formula & space group & case & functional & result \\
\hline
monoclinic Ba2Nb3O8 & C2/m & fixed Ba2Ir3O8 cell & r2SCAN & average nearest-neighbor distance ⟨dNN⟩ 2.112 Å; Nb-site bond length averaged over the 6 nearest neighbours 2.073 Å \\
B3 magnesium telluride & - & - & MGGAC & directionally averaged hole effective mass (harmonic mean) 0.544 m0 \\
trigonal V2Mo2SeTe7 & P3m1 & fixed W2Mo2SeTe7 cell & rev-vdW-DF2 & total magnetic moment per atom 0.1 μ_B/atom \\
monoclinic In5Br4I & C2/m & under +3.6% shear between [001] and [010] & HSE06 & theoretical direct band gap 1.770 eV \\